diamond-cubic Ge, complex of a substitutional N dopant and a substitutional N dopant, q = 0, D3d, experimental lattice constants by RPBE (remark: the cell may be too small) -> mean bond length d_N–Ge from the second N of the defect pair to its 3 nearest Ge atoms (64-atom host supercell, 1×1×1 k-mesh) 1.944 Å, mean separation of one of the defect's two nitrogen atoms from 3 neighbouring germanium atoms in a cell of 64 lattice sites sampled at one k-point 1.944 Å